Simulation summary

| compound | system | theory | remark | result |
|---|---|---|---|---|
| gas-phase dissociative ionization e⁻ + BEtCl2 → BCl2⁺ + C2H5 + 2 e⁻ | - | ωB97M-V//ωB97X-D3(BJ) | not checked against measurements | thermochemical onset at 0 K 11.67 eV |
| cyclo[C(CH3)CH2CH2CHCH] adsorbed on Rh(211) | - | r²SCAN+rVV10//rev-vdW-DF2 | the same calculation in rev-vdW-DF2 missed its lab check; the slab's lower magnetic state isn't used | formation energy (reference species: CH$_4$(g), H$_2$(g)) 3.91 eV |
| one rhodium atom on an unsupported, defect-free monolayer of 1T-PtS$_2$ | where it lands | r²SCAN+rVV10 | this method missed its lab check | absolute out-of-plane displacement from the sheet mid-plane 2.61 Å |
| gaseous Mo(EtCp)2H⁺ | triplet, cation of: bis(ethylcyclopentadienyl)hydridomolybdenum | r²SCAN-D4//ωB97X-D3(BJ) | a ground state's spin is unsure | E(singlet) − E(triplet) 0.06 eV |
| O(2×2)/Ru(0001) surface with hcp-site O at 1/4 ML coverage | Cl atom (in Cl3Hf; bonded to Hf, and to Ru of the surface; one of 2 alike) of the adsorbed product of the step HfCl4 → HfCl3* + Cl*, coverage 0.99 per nm² | RPBE ΔSCF on r²SCAN+rVV10 geometries | its lab check passed, but had no case like this; the product may have lower forms | Cl 2p3/2 core-level binding energy relative to E$_F$ (calibrated against one experimental peak) 198.55 eV |
| wurtzite AlN co-doped with Li (8.33% of cation sites) and Ti (16.7% of cation sites) | stress-free, one quasi-random Al36Ti8Li4N48 cell | r²SCAN+rVV10 | - | mean BEC of Al perpendicular to c 2.65 e; average Born effective charge of Al, ∥ c 2.79 e; mean BEC of Ti perpendicular to c 3.49 e; average Born effective charge of Ti, ∥ c 3.80 e; mean BEC of Li perpendicular to c 0.89 e; average Born effective charge of Li, ∥ c 1.05 e |
| gaseous ReBr2⁻ | anion of: rhenium dibromide | ωB97M-V//ωB97X-D3(BJ) | - | GS spin multiplicity 5 |
| amorphous indium gallium zinc oxide with an atomic ratio of In:Ga:Zn = 4:2:3 | O atom (bonded to 3 In and 1 Zn; 2.65 Å from the defect) at interstitial H (charge -1; as H on metal; nearest metals Ga at 1.6 Å, Zn at 2.0 Å, In at 2.7 Å, Zn at 3.0 Å and Zn at 3.3 Å) | HSE06 on r²SCAN geometries | such values missed their lab check; a learned potential made the glass; usually not the lowest form at this charge | NQCC C_Q for ¹⁷O 2.48 MHz |